Simulation summary

According to LDA, a Pb2 Se1 Te1(001) slab (#2) (7.3 Å film) (remark: doubtful: it includes the strain energy of another functional's geometry) has a surface energy of 0.58 J m-2.
According to GGA-PBEsol, a Bi1 In1 O3(100) slab (#62) (12.2 Å film) (remark: doubtful: it includes the strain energy of another functional's geometry) has a surface energy of 0.85 J m-2.
At the GGA-PBE level, a Cs2 F6 Mo1 Tl1(110) slab (#225) (6.8 Å film) shows a surface energy of 0.15 J m-2.
At the MACE-MPA-0 (machine-learned potential) level, a rocksalt BaSe(110) slab (#225) (6.9 Å film) shows a surface energy of 0.65 J m-2.
At the GGA-PBEsol level, the (11-20) surface of HfTaN2 (P-6m2) (9.0 Å film) shows a surface energy of 2.72 J m-2.
According to PET-OMat-S (machine-learned potential), a Mg2 N4 Si1 Sn1(100) slab (#82) (4.7 Å film) has a surface energy of 1.51 J m-2.
At the SevenNet-l3i5+D3(BJ) (machine-learned potential) level, a Ga1 In1 S3(11-20) slab (#161) (9.5 Å film) shows a surface energy of 0.51 J m-2.
At the MEAM (force field) level, a cubic AlN(110) slab (#216) (18.6 Å film) shows a surface energy of 1.80 J m-2.
According to GGA-PBE, a Si2 Sn1(100) slab (#139) (8.3 Å film) (remark: doubtful: it includes the strain energy of another functional's geometry) has a surface energy of 0.74 J m-2.
At the GGA-PBE level, an Al4 Ta1 Ti1(010) slab (#38) (3.9 Å film) (remark: doubtful: it includes the strain energy of another functional's geometry) shows a surface energy of 1.80 J m-2.
At the GGA-PBEsol level, an As1 Be1 Ge1 P1(11-20) slab (#160) (7.5 Å film) shows a surface energy of 0.89 J m-2.
At the GGA-PBEsol level, the (010) surface of Bi3SbSe2Te4 (Cm) (4.3 Å film) shows a surface energy of 0.31 J m-2.
According to LDA, an orthorhombic NiGe(001) slab (#62) (5.8 Å film) (remark: doubtful: it includes the strain energy of another functional's geometry) has a surface energy of 1.76 J m-2.
According to PET-OMAD-S (machine-learned potential), the (010) surface of NbSb2 (C2/m) (3.6 Å film) has a surface energy of 1.26 J m-2.
At the GGA-PBEsol level, a C2 Ta1 Zr1(110) slab (#123) (9.2 Å film) (remark: doubtful: it includes the strain energy of another functional's geometry) shows a surface energy of 1.75 J m-2.
At the LDA (VWN) level, an Al2 Cu1(100) slab (#12) (6.7 Å film) (remark: doubtful: it includes the strain energy of another functional's geometry) shows a surface energy of 1.15 J m-2.